Within r2SCAN, an O vacancy with added N near the interface of amorphous Al2O3 on amorphous InGaZnO4 (1.5 Å into the amorphous InGaZnO4 from interface 1) (remark: one site in one model; the glass itself may hold the carrier; a nearby site is lower; a lower state of another sort isn't counted; the same calculation in HSE06 missed its lab check) is found to have a defect level (+3/+2) above EV of a-InGaZnO4 of 0.58 eV.
interstitial O near the interface of amorphous SiO2 on amorphous InGaZnO4 (1.6 Å into the amorphous SiO2 from interface 2, bonded to 2 O at charge +2, bonded to 2 Si at charge -2) was studied in HSE06 (remark: one site in one model; one charge is only metastable; its depth differs with its charge; this method missed its lab check), where its defect level (+2/+1) above EV of a-InGaZnO4 equals -0.66 eV, its trap depth below the conduction band of amorphous InGaZnO4, +2/+1 transition equals 3.29 eV, its defect level (+2/+1) above EV of a-SiO2 equals 0.39 eV and its trap depth below the conduction band of amorphous SiO2, +2/+1 transition equals 7.09 eV.
near-interface oxygen vacancy in a-HfO2/a-InGaZnO4 (z = 0.0 Å into a-HfO2 (z = 0 at interface 1), bonding neighbors: 2 Hf, 1 In, 1 Zn) was studied in r2SCAN (remark: one site in one model; a metastable level in HSE06; includes a wider rearrangement of the stack; not converged with the cell's size; the same calculation in HSE06 missed its lab check), where its defect level (+1/0) above EV of a-InGaZnO4 equals 0.97 eV.